Simulation summary

At the r²SCAN+rVV10 level, the etch step F2(g) → F (on a further Si) + F (on the site's own Sn and its neighbour Si), with the surface's Sn-Si parted (the first reaction of F2 near the Sn-Si back bond of (*Si)2(*SiH)SnH; Sn in place of the reacting Si atom) on Si(100)-(2×1), with one H on each dimer atom (1.18 nm² cell) shows a zero-point term in the energy of reaction, referenced to the separated reactants of 0.06 eV.